DFT results

We ran rev-vdW-DF2 on Pb<sub>3</sub>SnS<sub>4</sub> in Pmm2, orthorhombic (under uniaxial strain of +2.4% in the [010] direction) and found that its lattice constant a is 4.285 Å, its unit cell dimension b is 8.246 Å, its cell length c is 5.957 Å, its ρ is 6.851 g/cm3, its average nearest-neighbor distance is 2.883 Å and its d<sub>min</sub>(Sn–first shell) is 2.724 Å.
When TiO2 in P63/mmc (at 6 GPa) is calculated with PBEsol, the static ε<sub>r</sub> is 6.2. Measurements on TiO2 (phase not stated) at ambient pressure find a static permittivity of 100 (same at 1 MHz).
When NbCo<sub>2</sub>Sb in Fm-3m, cubic is calculated with rMGGAC, the magnetization M is 1.00 μB per atom.
When YHf<sub>2</sub>NbO<sub>8</sub> in I-4m2, tetragonal is calculated with HSE06, the computed minimum direct band gap is 4.249 eV.
We ran HSE12 on HfO2 in Fm-3m (on the lattice of AmO2) and found that its computed minimum direct band gap is 5.327 eV. In experiments on unstrained HfO2 (phase not stated), the smallest direct gap is 5.9 eV.
When In<sub>2</sub>GaP<sub>2</sub>As in Cm, monoclinic is calculated with r²SCAN, the lattice constant a is 13.65 Å, the unit cell dimension b is 4.100 Å, the cell length c is 5.837 Å, the ρ is 4.900 g/cm3, the average nearest-neighbor distance is 2.450 Å and the cell angle beta (conventional cell) is 115.2 deg.
When ZrOS in P4/nmm (on the lattice of UOS) is calculated with HSE06, the computed bandgap energy is 2.03 eV.
We ran HSE06 on YNbIr<sub>2</sub>Sb<sub>2</sub> in Pmn2<sub>1</sub>, orthorhombic and found that its computed minimum direct band gap is 1.739 eV.